Relaxed structures from a DFT study of these cases:
- C on O's site with added H near the interface of amorphous Al2O3 on amorphous In3GaZn2O8
- C on O's site near the interface of amorphous Al2O3 on amorphous In3GaZn2O8

They can include metastable forms and reference structures, such as a clean host or a free molecule. Learned potentials proposed many of the starting structures, and made any amorphous part.

A periodic cell (Al52CGa10In30O157Zn20, charge -2), relaxed in r2SCAN:
270
Lattice="11 0 0 0 11 0 0 0 26.1985" pbc="T T T"
O 0.366 10.143 0.194
In 8.333 3.496 0.278
O 7.54 9.458 0.27
In 2.55 3.771 0.614
Zn 3.563 0.384 0.734
O 5.614 7.126 0.706
Zn 6.857 0.208 0.791
Ga 5.761 5.227 1.049
O 9.272 5.172 1
O 5.964 3.168 1.147
In 3.507 7.458 1.078
In 9.406 9.158 1.117
O 1.342 7.795 1.189
O 3.875 5.213 1.429
In 0.11 6.084 1.391
Zn 0.057 2.453 1.558
O 9.185 2.26 1.696
O 3.294 9.722 1.714
O 3.309 2.053 1.919
Zn 1.355 9.761 1.948
O 1.057 3.986 2.255
O 9.44 7.508 2.43
O 5.869 0.109 2.463
O 0.878 0.832 2.575
O 8.889 10.541 2.623
Zn 8.499 5.693 2.694
In 5.342 2.13 2.809
O 6.564 5.589 2.774
O 3.964 7.305 3.14
Zn 4.164 5.215 3.418
Ga 10.368 0.127 3.544
Ga 2.366 1.56 3.477
Zn 8.885 2.743 3.516
In 4.34 9.493 3.522
O 0.596 6.531 3.595
O 0.282 9.47 3.65
O 7.174 1.98 3.948
O 9.478 4.51 4.027
Ga 10.227 7.75 4.122
O 4.736 3.548 4.233
Zn 2.339 7.152 4.25
O 6.192 8.951 4.235
In 7.322 10.722 4.187
O 3.605 0.404 4.28
In 0.683 4.457 4.298
In 6.501 6.901 4.536
O 10.042 1.534 4.63
O 2.686 5.314 4.806
O 1.805 2.595 4.898
O 8.595 7.159 5.044
O 2.975 8.751 5.19
Zn 1.217 9.519 5.408
In 6.366 2.897 5.647
O 8.909 10.197 5.624
O 6.939 4.997 5.657
O 10.905 8.107 5.898
Zn 4.411 0.475 6.044
O 6.449 0.52 6.043
In 9.026 4.996 6.092
In 3.206 3.89 6.156
O 5.178 6.873 6.165
O 0.171 4.895 6.293
In 9.216 1.072 6.539
Zn 1.221 1.639 6.562
O 4.559 2.349 6.607
O 8.155 2.971 6.8
In 8.969 8.426 6.872
O 1.146 10.706 6.891
In 3.942 8.21 7.042
Zn 0.445 6.598 7.096
Zn 5.961 5.511 7.283
O 10.639 2.178 7.461
O 4.433 10.225 7.56
O 9.427 6.433 7.692
O 2.178 2.886 7.766
O 1.836 7.822 7.848
O 4.239 4.722 7.976
O 7.235 8.725 7.953
In 6.559 10.775 8.055
Ga 0.93 9.518 8.261
O 8.463 0.602 8.489
In 4.061 2.537 8.682
O 10.192 9.158 8.824
In 7.838 2.851 8.909
O 6.902 4.92 8.894
O 6.021 1.76 8.976
In 0.405 3.109 9.104
O 4.521 7.864 9.096
Zn 8.718 5.673 9.33
In 4.048 10 9.743
O 3.406 0.952 9.828
O 9.494 3.927 9.818
Zn 2.242 7.593 9.801
In 6.653 8.041 9.844
In 4.692 5.39 9.912
O 1.877 9.66 9.853
O 6.193 10.082 10.177
O 0.019 1.35 10.288
In 9.313 0.242 10.371
O 1.694 4.053 10.402
O 0.474 6.986 10.504
Ga 10.121 8.178 10.459
Zn 1.706 0.558 10.633
O 8.531 7.203 10.588
O 4.518 3.406 10.663
O 7.987 1.843 10.937
Zn 5.929 1.902 10.97
O 3.173 6.479 11.043
O 6.013 6.431 11.135
Ga 2.889 3.187 11.581
O 9.874 9.615 11.646
O 3.969 9.383 11.808
In 1.298 5.641 11.899
In 9.223 3.204 11.983
O 2.163 1.645 12.214
Zn 5.826 10.228 12.3
Zn 7.801 6.426 12.384
In 4.626 7.393 12.354
O 5.368 1.029 12.533
O 7.72 4.486 12.666
O 10.751 4.456 12.671
O 6.487 8.48 12.671
O 2.827 4.5 12.837
O 9.99 1.619 13.227
In 2.655 9.53 13.406
Ga 10.623 9.483 13.435
Ga 0.859 1.405 13.503
O 0.521 7.812 13.491
O 3.488 7.714 13.987
O 5.343 3.481 14.078
O 8.399 6.967 14.133
C 1.05 10.614 14.127
Ga 5.815 1.625 14.202
Al 7.046 3.997 14.221
O 7.564 2.298 14.443
Al 0.042 4.173 14.381
Zn 3.62 4.212 14.496
In 7.249 8.654 14.613
O 6.344 10.607 14.66
O 0.966 2.74 14.769
O 1.201 5.393 14.814
O 9.31 9.83 14.784
Al 0.669 7.043 15.073
In 9.142 1.139 15.189
O 9.544 4.359 15.269
O 7.016 5.253 15.47
Al 8.773 5.97 15.684
O 3.926 5.75 15.815
Al 3.631 7.598 15.793
O 5.595 7.643 15.881
O 3.136 9.501 15.929
O 5.199 1.52 16.027
O 10.163 7.23 15.979
Al 1.583 10.474 16.012
Al 6.22 0.1 16.348
O 2.925 3.483 16.311
O 1.921 7.17 16.287
Al 5.603 5.805 16.438
Al 9.679 8.905 16.357
Al 2.155 5.271 16.521
Al 1.19 2.559 16.603
O 10.336 2.049 16.717
O 7.978 8.556 16.681
O 7.893 0.413 16.807
O 1.963 0.975 16.828
O 0.209 9.711 16.94
Al 4.449 2.836 17.007
O 0.576 4.284 17.099
Al 9.715 3.725 17.196
O 5.545 4.18 17.371
O 5.511 9.88 17.362
O 8.784 5.281 17.462
Al 6.409 8.248 17.484
Al 3.831 9.511 17.571
O 7.971 2.943 17.719
O 3.93 7.787 17.805
Al 7.213 4.516 18.032
O 6.509 6.419 17.954
Al 7.912 1.321 18.32
O 2.459 5.396 18.311
O 4.074 1.963 18.471
O 2.596 10.233 18.481
O 1.366 2.542 18.698
Al 0.812 9.633 18.684
Al 2.451 1.051 18.758
Al 2.728 7.036 18.871
Al 1.078 4.402 18.989
O 6.421 0.694 19.104
O 10.098 3.517 19.128
O 1.272 7.987 19.126
O 6.794 8.581 19.21
O 10.118 9.128 19.304
O 9.224 0.909 19.436
O 0.712 0.248 19.543
Al 10.794 1.896 19.488
O 0.017 5.736 19.545
Al 7.179 6.856 19.643
O 7.45 4.767 19.827
Al 9.373 5.044 19.93
Al 10.63 7.45 19.899
Al 4.976 1.59 19.968
O 8.886 6.832 20.005
Al 6.302 10.104 20.098
Al 9.358 10.342 20.292
O 4.658 9.375 20.425
O 3.271 0.938 20.502
O 3.428 6.828 20.484
O 1.9 4.263 20.781
O 5.911 6.454 20.833
O 5.822 2.937 20.903
O 7.823 10.064 21.073
O 0.393 1.952 21.233
Al 6.092 4.726 21.251
Al 0.882 0.226 21.436
O 5.589 0.476 21.385
Al 4.822 7.818 21.364
Al 2.914 5.523 21.525
Al 3.722 10.478 21.477
O 0.065 7.496 21.632
O 1.997 9.835 21.554
O 9.696 4.691 21.679
O 10.311 10.477 21.754
Al 1.394 3.114 22.017
Al 6.378 1.829 22.22
O 4.333 4.66 22.193
Al 1.656 8.151 22.378
Al 0.067 5.785 22.483
O 6.113 8.468 22.472
O 3.529 8.212 22.635
O 8.079 2.164 22.695
O 1.837 6.29 22.681
Al 7.492 9.419 22.683
O 7.12 4.818 22.804
Al 8.686 3.908 22.895
O 2.771 2.454 22.982
O 0.646 4.067 23.241
O 3.948 10.896 23.298
O 0.984 0.467 23.418
Al 10.422 9.973 23.422
Al 4.105 3.493 23.512
O 8.982 8.856 23.486
O 5.55 2.449 23.67
O 7.014 10.914 23.68
Al 2.632 0.904 23.846
O 0.731 8.825 23.878
O 10.103 5.982 23.951
Al 8.293 1.157 24.199
Al 6.534 5.739 24.235
Al 4.117 7.848 24.225
O 4.945 6.346 24.262
Al 5.35 10.695 24.368
O 9.282 3.553 24.539
Al 9.274 7.382 24.483
O 9.78 0.282 24.555
Al 10.992 4.084 24.857
O 7.564 7.065 24.881
O 5.254 9.056 24.997
Al 0.474 0.707 25.304
O 3.987 3.415 25.297
O 2.769 7.998 25.358
O 2.305 0.752 25.536
O 7.431 1.75 25.631
Al 5.664 2.6 25.578
O 6.595 4.556 25.57
Al 1.004 8.455 25.641
O 5.153 0.759 25.801
O 0.349 2.447 25.784
O 10.242 7.835 25.884
Al 6.529 8.165 25.857
O 1.044 5.028 25.954

A periodic cell (Al52CGa10In30O157Zn20, charge +3, net moment 1 μB), relaxed in r2SCAN:
270
Lattice="11 0 0 0 11 0 0 0 26.1985" pbc="T T T"
O 0.37 10.111 0.227
O 7.574 9.442 0.284
In 8.327 3.45 0.375
In 2.581 3.798 0.602
O 5.635 7.127 0.648
Zn 3.568 0.404 0.785
Zn 6.888 0.168 0.854
O 9.306 5.126 1.051
Ga 5.79 5.233 1.05
In 3.566 7.49 1.103
In 9.442 9.176 1.136
O 6.012 3.163 1.183
O 1.416 7.763 1.202
O 3.904 5.245 1.409
In 0.139 6.084 1.419
Zn 0.091 2.556 1.577
O 3.313 9.728 1.748
O 9.246 2.26 1.803
O 3.318 2.115 1.902
Zn 1.377 9.758 1.945
O 1.092 4.065 2.308
O 9.47 7.502 2.419
O 5.869 0.13 2.511
O 0.877 0.894 2.569
Zn 8.489 5.747 2.688
O 8.877 10.57 2.659
In 5.336 2.148 2.83
O 6.568 5.624 2.792
O 4.075 7.325 3.191
Ga 2.336 1.664 3.439
Zn 4.158 5.245 3.37
Ga 10.37 0.228 3.512
In 4.391 9.608 3.531
Zn 8.973 2.786 3.611
O 0.224 9.514 3.571
O 0.614 6.599 3.691
O 7.221 2.053 3.911
O 9.533 4.576 4.12
Ga 10.199 7.801 4.112
O 3.599 0.543 4.246
O 4.725 3.595 4.237
In 7.344 10.803 4.213
Zn 2.406 7.239 4.259
O 6.195 9.046 4.332
In 0.702 4.538 4.352
In 6.381 6.981 4.516
O 10.115 1.547 4.762
O 2.672 5.406 4.809
O 1.8 2.69 4.886
O 8.519 7.216 5.008
O 3.044 8.87 5.179
Zn 1.251 9.546 5.217
In 6.462 2.935 5.615
O 6.821 5.043 5.712
O 8.794 10.318 5.769
O 10.857 8.208 5.873
Zn 4.325 0.696 5.997
O 6.332 0.654 5.961
In 3.339 3.96 6.016
In 8.909 5.134 6.062
O 5.208 7.082 6.308
Zn 1.303 1.665 6.526
O 0.123 4.861 6.586
O 1.046 10.77 6.64
In 9.415 1.078 6.723
O 4.675 2.528 6.686
O 8.309 3.012 6.797
In 8.799 8.509 6.84
Zn 0.356 6.735 7.033
In 3.999 8.507 7.094
Zn 5.811 5.571 7.298
O 2.18 3.097 7.567
O 9.258 6.541 7.603
O 4.27 10.593 7.631
O 1.861 7.907 7.739
In 6.465 10.995 7.939
O 10.938 1.789 8.029
O 7.018 8.976 7.963
Ga 0.818 9.522 7.965
O 4.133 4.882 8.101
In 0.381 3.807 8.502
O 10.129 9.084 8.542
O 8.353 0.787 8.579
In 3.978 2.734 8.669
In 7.684 2.886 8.845
O 6.775 4.851 8.906
O 5.79 1.694 9.12
Zn 8.457 5.848 9.215
O 4.3 8.504 9.297
O 9.476 4.155 9.484
Zn 2.308 7.625 9.612
O 1.533 10.075 9.566
Zn 0.858 0.963 9.681
In 3.579 10.485 9.764
O 2.812 1.47 9.888
In 6.591 8.449 9.907
In 4.841 5.344 10.023
Ga 10.167 8.269 10.234
O 1.343 4 10.39
O 0.559 7.102 10.445
O 8.507 7.408 10.369
In 8.778 0.348 10.696
O 4.377 3.438 10.756
O 6.895 10.359 10.766
O 10.512 1.549 10.945
O 3.195 6.492 10.909
O 5.951 6.754 10.943
O 7.743 2.292 10.96
Zn 5.809 2.082 11.111
Ga 2.593 2.943 11.391
O 9.979 9.654 11.431
In 9.305 3.565 11.488
In 1.444 5.656 11.756
O 3.973 9.905 11.807
In 4.361 7.809 12.122
Zn 7.798 6.866 12.156
O 1.919 1.432 12.32
O 8.075 4.965 12.484
Zn 6.1 10.373 12.593
O 6.263 8.399 12.738
O 5.244 1.244 12.807
Ga 0.11 1.459 12.824
O 2.602 4.198 12.805
O 10.693 3.277 12.979
O 9.372 0.536 13.115
In 3.284 0.253 13.325
Ga 9.584 9.64 13.252
O 8.771 8.028 13.537
O 0.394 5.956 13.564
Zn 4.076 4.946 13.771
O 3.771 6.897 13.825
O 5.757 4.014 13.92
Al 7.612 4.382 14.116
Ga 5.925 2.21 14.245
O 1.237 8.59 14.195
Al 10.896 4.411 14.273
O 7.733 2.556 14.431
O 6.561 10.371 14.594
O 0.559 1.226 14.714
In 6.988 8.277 14.654
O 9.306 4.656 14.886
Al 0.679 7.041 14.903
C 1.977 9.411 14.921
O 9.96 10.035 15.1
In 9.046 1.109 15.204
O 7.215 5.75 15.325
O 3.081 9.018 15.411
Al 3.668 7.264 15.646
O 0.866 4.129 15.705
Al 0.792 10.774 15.844
O 5.293 1.484 15.865
O 4.073 5.455 15.866
O 1.965 6.592 15.947
O 10.2 7.144 15.917
Al 8.885 5.908 16.043
O 5.529 7.511 15.975
Al 1.158 2.38 16.166
Al 6.168 10.94 16.211
O 2.936 3.119 16.294
Al 2.423 4.87 16.409
Al 5.736 5.673 16.407
Al 9.729 8.819 16.426
O 10.251 2.209 16.628
O 8.028 8.327 16.617
O 7.812 0.306 16.796
O 1.67 0.872 16.927
Al 4.482 2.659 16.982
O 0.186 9.592 17.088
O 5.659 4.011 17.229
O 5.463 9.719 17.292
O 8.755 4.916 17.506
Al 6.463 8.138 17.507
Al 9.38 3.273 17.651
O 3.801 7.629 17.777
O 7.753 2.671 18.01
O 6.57 6.247 17.985
Al 7.096 4.327 18.227
O 2.374 5.131 18.21
Al 4.072 9.276 18.332
Al 7.789 0.986 18.438
O 2.62 10.138 18.391
O 4.102 1.798 18.451
Al 2.389 0.955 18.701
Al 0.912 9.503 18.722
O 1.296 2.545 18.795
Al 2.687 6.778 18.83
O 1.29 7.788 19.072
O 6.346 0.388 19.213
O 6.798 8.423 19.239
O 9.947 3.303 19.315
Al 1.291 4.247 19.313
O 9.285 0.72 19.351
O 10.203 8.964 19.379
O 0.06 5.502 19.54
O 0.764 0.152 19.584
Al 10.82 1.757 19.611
Al 7.206 6.703 19.715
O 7.447 4.65 19.944
Al 10.692 7.283 19.91
Al 4.949 1.394 20.009
O 8.941 6.664 19.951
Al 9.406 4.897 20.076
O 4.523 9.24 20.147
Al 9.479 10.222 20.315
O 3.427 6.616 20.445
Al 6.341 9.856 20.356
O 3.244 0.799 20.51
O 5.833 2.731 20.949
O 5.913 6.31 20.884
O 1.996 4.17 20.957
O 7.953 10.103 21.102
Al 4.802 7.68 21.25
O 0.43 1.862 21.316
Al 6.083 4.556 21.356
Al 0.966 0.135 21.482
O 5.505 0.254 21.451
O 2.016 9.7 21.55
Al 3.735 10.346 21.528
O 0.134 7.307 21.635
Al 2.996 5.45 21.691
O 9.747 4.618 21.788
O 10.4 10.383 21.781
O 6.169 8.675 21.966
Al 1.415 2.993 22.162
Al 6.417 1.6 22.278
O 4.392 4.516 22.265
Al 1.665 8.074 22.414
O 3.628 8.184 22.545
Al 0.139 5.695 22.606
O 8.109 2.096 22.698
Al 7.559 9.433 22.692
O 7.143 4.724 22.848
O 1.926 6.256 22.808
Al 8.688 3.812 22.951
O 2.799 2.328 23.053
O 0.698 4.017 23.33
O 3.928 10.779 23.365
O 1.007 0.358 23.459
O 9.009 8.82 23.512
Al 10.472 9.958 23.473
Al 4.157 3.33 23.559
O 7.033 10.942 23.638
O 5.579 2.274 23.715
Al 2.636 0.789 23.926
O 0.738 8.734 23.89
O 10.155 5.899 24.056
O 5.029 6.379 24.114
Al 4.156 7.846 24.197
Al 8.357 1.191 24.256
Al 6.574 5.689 24.253
Al 5.379 10.717 24.394
Al 9.334 7.34 24.522
O 9.806 0.258 24.6
O 9.274 3.443 24.589
O 5.418 9.01 24.817
Al 10.965 4.079 24.925
O 7.612 7.03 24.853
O 4.049 3.369 25.328
Al 0.471 0.695 25.387
O 2.846 8.052 25.352
O 2.293 0.721 25.605
Al 5.698 2.54 25.638
O 6.617 4.54 25.6
O 7.454 1.703 25.698
Al 1.048 8.416 25.662
O 0.357 2.442 25.827
Al 6.599 8.147 25.827
O 5.173 0.702 25.867
O 10.285 7.806 25.928
O 1.061 5.02 25.984

A periodic cell (Al52CGa10In30O157Zn20, charge -1, net moment 1 μB), relaxed in r2SCAN:
270
Lattice="11 0 0 0 11 0 0 0 26.1985" pbc="T T T"
O 0.326 10.079 0.203
In 8.304 3.512 0.309
O 7.526 9.471 0.266
In 2.56 3.762 0.639
Zn 3.576 0.343 0.724
O 5.581 7.152 0.723
Zn 6.871 0.231 0.775
O 5.959 3.189 1.145
O 9.221 5.179 1.052
Ga 5.75 5.253 1.051
In 3.475 7.449 1.087
In 9.387 9.11 1.086
O 1.303 7.745 1.179
O 3.863 5.217 1.433
In 0.081 6.037 1.398
Zn 0.06 2.418 1.584
O 9.189 2.249 1.69
O 3.273 9.692 1.726
O 3.301 2.03 1.906
Zn 1.336 9.71 1.947
O 1.041 3.977 2.266
O 5.861 0.107 2.444
O 9.434 7.503 2.442
O 0.875 0.795 2.561
O 8.88 10.508 2.605
Zn 8.461 5.711 2.739
In 5.341 2.124 2.79
O 6.522 5.6 2.802
O 3.931 7.287 3.161
Zn 4.16 5.206 3.42
Ga 10.358 0.096 3.514
Ga 2.358 1.532 3.461
Zn 8.886 2.733 3.507
In 4.307 9.466 3.541
O 0.579 6.517 3.631
O 0.278 9.446 3.665
O 7.173 1.974 3.938
O 9.457 4.498 4.045
Ga 10.213 7.745 4.137
In 7.301 10.701 4.15
O 4.719 3.526 4.223
O 6.168 8.937 4.229
O 3.575 0.375 4.285
In 0.665 4.444 4.316
Zn 2.323 7.134 4.289
O 10.038 1.499 4.609
In 6.456 6.899 4.575
O 2.68 5.297 4.826
O 1.79 2.572 4.877
O 8.57 7.135 5.056
O 2.976 8.725 5.236
Zn 1.209 9.491 5.413
In 6.359 2.893 5.628
O 8.867 10.151 5.614
O 6.891 4.997 5.691
O 10.877 8.098 5.931
Zn 4.388 0.488 6.035
O 6.422 0.494 6.012
In 3.198 3.856 6.143
In 8.997 5.002 6.092
O 0.144 4.86 6.324
O 5.213 6.944 6.278
In 9.171 1.045 6.484
Zn 1.214 1.573 6.511
O 4.571 2.356 6.613
O 8.159 2.963 6.779
In 8.921 8.405 6.884
O 1.194 10.653 6.911
Zn 0.435 6.575 7.097
In 3.927 8.262 7.119
Zn 5.918 5.492 7.321
O 10.64 2.034 7.463
O 4.376 10.305 7.616
O 2.172 2.828 7.715
O 9.4 6.431 7.707
O 1.827 7.776 7.89
In 6.508 10.763 8.032
O 4.227 4.704 8.054
O 7.239 8.736 8.063
Ga 0.947 9.465 8.271
O 8.424 0.574 8.428
In 4.042 2.54 8.687
O 5.998 1.727 8.936
In 7.835 2.806 8.879
O 6.895 4.853 8.927
O 10.211 9.166 8.901
In 0.406 3.028 9.049
O 4.439 8.02 9.219
Zn 8.687 5.658 9.333
O 9.514 3.903 9.767
Zn 2.396 7.552 9.829
In 4.027 10.113 9.841
O 1.88 9.663 9.87
O 3.309 1.078 9.993
In 4.863 5.234 10.009
In 6.668 8.162 9.997
O 6.155 10.204 10.234
In 9.303 0.14 10.252
O 10.929 1.364 10.358
O 1.808 3.761 10.366
Ga 10.217 8.107 10.491
O 0.616 6.962 10.601
O 8.595 7.193 10.602
Zn 1.561 0.458 10.655
O 4.633 3.291 10.712
Zn 6.006 1.74 10.94
O 8.009 1.775 10.891
O 3.276 6.321 11.068
O 6.089 6.45 11.151
Ga 3.009 2.817 11.552
O 9.909 9.595 11.637
In 1.435 5.353 11.74
In 9.258 3.141 11.902
O 3.89 9.399 11.907
O 2.099 1.377 12.311
In 4.647 7.404 12.332
Zn 7.909 6.389 12.356
O 5.257 1.122 12.578
O 10.785 4.392 12.607
O 7.808 4.471 12.634
O 6.474 8.532 12.618
Zn 5.689 10.283 12.571
O 2.788 4.143 12.811
O 9.929 1.579 13.245
Ga 10.561 9.593 13.397
Ga 0.757 1.476 13.54
In 2.519 9.335 13.466
O 0.6 8.037 13.622
O 3.511 7.611 13.995
O 5.406 3.659 14.088
O 8.484 7.011 14.087
Ga 5.763 1.821 14.178
Al 7.148 4.07 14.219
C 1.072 10.673 14.19
Al 0.05 4.236 14.341
O 7.547 2.341 14.451
Zn 3.627 4.295 14.454
In 7.249 8.612 14.588
O 6.353 10.547 14.602
O 1.228 5.451 14.73
O 0.933 2.788 14.775
O 9.374 9.908 14.806
Al 0.697 7.077 15.103
In 9.116 1.198 15.224
O 9.547 4.407 15.224
O 7.072 5.344 15.445
Al 8.811 6.016 15.696
O 3.957 5.756 15.826
Al 3.668 7.586 15.81
O 5.617 7.659 15.869
O 3.179 9.493 15.901
O 5.176 1.541 15.962
O 10.189 7.26 15.992
Al 1.691 10.525 16.096
Al 6.204 0.111 16.264
O 2.935 3.521 16.287
O 1.952 7.164 16.305
Al 5.643 5.818 16.424
Al 9.714 8.942 16.362
Al 2.188 5.282 16.532
Al 1.204 2.613 16.601
O 8.008 8.568 16.643
O 10.353 2.077 16.72
O 7.861 0.439 16.776
O 2.026 1.06 16.811
O 0.262 9.745 16.905
Al 4.457 2.867 16.983
O 0.592 4.33 17.064
Al 9.735 3.748 17.205
O 5.589 4.19 17.324
O 5.536 9.902 17.322
O 8.805 5.298 17.454
Al 6.447 8.272 17.472
Al 3.873 9.51 17.573
O 7.989 2.96 17.705
O 3.95 7.792 17.808
O 6.528 6.442 17.941
Al 7.232 4.533 18.033
Al 7.902 1.336 18.304
O 2.482 5.403 18.32
O 2.595 10.276 18.384
O 4.107 2.008 18.456
Al 2.481 1.101 18.749
O 1.38 2.58 18.683
Al 0.827 9.661 18.672
Al 2.737 7.048 18.878
Al 1.084 4.431 18.995
O 6.424 0.714 19.091
O 10.121 3.542 19.096
O 1.292 8.024 19.112
O 6.803 8.609 19.195
O 10.12 9.153 19.243
O 9.237 0.921 19.395
O 0.737 0.273 19.519
Al 10.803 1.915 19.471
O 0.017 5.777 19.482
Al 7.18 6.878 19.645
O 7.458 4.802 19.816
Al 9.382 5.071 19.899
Al 10.634 7.477 19.867
Al 5.004 1.628 19.965
O 8.892 6.862 19.991
Al 6.303 10.132 20.095
Al 9.359 10.356 20.258
O 4.649 9.401 20.393
O 3.295 0.962 20.465
O 3.412 6.845 20.5
O 1.866 4.301 20.799
O 5.908 6.484 20.834
O 5.838 2.972 20.906
O 7.831 10.094 21.05
O 0.398 1.964 21.214
Al 6.105 4.755 21.267
Al 0.882 0.24 21.427
O 5.61 0.512 21.374
Al 4.811 7.848 21.362
O 2.009 9.861 21.531
Al 3.735 10.514 21.458
O 9.749 4.664 21.604
Al 2.896 5.548 21.555
O 0.074 7.522 21.595
O 10.317 10.476 21.717
Al 1.36 3.138 22.025
Al 6.42 1.867 22.231
O 4.318 4.677 22.205
Al 1.648 8.173 22.364
O 6.091 8.543 22.449
Al 0.024 5.808 22.455
O 3.511 8.222 22.632
O 8.101 2.27 22.721
O 1.792 6.301 22.706
Al 7.477 9.485 22.669
O 7.13 4.882 22.814
O 2.739 2.466 22.992
Al 8.767 4.091 22.97
O 0.601 4.07 23.27
O 3.957 10.924 23.267
O 0.974 0.468 23.395
Al 10.4 9.984 23.393
Al 4.09 3.495 23.511
O 8.952 8.892 23.466
O 5.544 2.471 23.668
O 9.799 5.957 23.737
O 7.022 10.986 23.659
Al 2.623 0.893 23.834
O 0.707 8.831 23.86
Al 8.332 1.25 24.198
Al 6.501 5.774 24.241
Al 4.088 7.877 24.231
O 4.912 6.376 24.267
Al 5.356 10.732 24.346
Al 9.192 7.396 24.43
O 9.782 0.289 24.546
O 9.323 3.5 24.601
Al 0.059 3.872 24.909
O 7.504 7.112 24.889
O 5.225 9.095 24.991
Al 0.486 0.614 25.308
O 3.968 3.41 25.3
O 2.739 7.994 25.361
O 2.312 0.622 25.513
O 7.425 1.773 25.639
Al 5.655 2.61 25.572
O 6.581 4.588 25.574
Al 0.97 8.413 25.621
O 5.149 0.776 25.794
O 0.417 2.338 25.822
O 10.219 7.766 25.822
Al 6.483 8.2 25.868
O 0.998 4.956 25.955
